Crystal	System	Functional	Remark	Result
α-cristobalite SiO2(101) with 4.9 single silanols per nm²	reaction O-GaEt2* + NH2 → O-GaEt(CH2CH2)* + NH3 (hydrogen abstraction by a radical; following O-H* + GaEt3 → O-GaEt2* + C2H6; the grafted Ga is bonded to one O and one OH of the surface), 1.63 nm² cell	r²SCAN+rVV10	not checked against measurements; depends by tenths of an eV on whether the radical is hydrogen-bonded; depends on whether the radical takes a hydrogen bond	barrier height ΔE‡ referenced to the adsorbed reactant state 0.15 eV; E(TS) − E(separated reactants) -0.41 eV; reverse barrier from the adsorbed products 0.83 eV; overall Ea (max. rise from any state to a later state, incl. desorption) 0.69 eV
bare Si(111), with adatoms and rest atoms (2×2)	etch step NF3(g) → F (on 1 Si) + NF2 (on 1 Si) (NF3 breaking its N-F bond), 1.54 nm² cell	RPBE//r²SCAN+rVV10	not checked against measurements	intrinsic barrier from the adsorbed state 0.27 eV; energy of the TS referenced to the separated reactants 0.38 eV; reverse reaction barrier 4.54 eV; overall barrier height, max(Ej − Ei) for state j after state i 0.38 eV
H-terminated Ge(111) with one H per top-layer Ge atom	etch step (*Ge)3Ge(OCH3) + HCl(g) → (*Ge)2GeCl(OCH3) + *GeH (HCl breaking the Ge-Ge back bond), simulation cell with a 1.25 nm² cross-section parallel to the surface	RPBE//r²SCAN+rVV10	r2SCAN+rVV10 missed its lab check on barriers	intrinsic barrier from the adsorbed state 2.09 eV; energy of the TS referenced to the separated reactants 1.97 eV; reverse reaction barrier 1.21 eV